BaC6 [P63/mmc] / r²SCAN / formation energy from the elements -0.14 eV atom⁻¹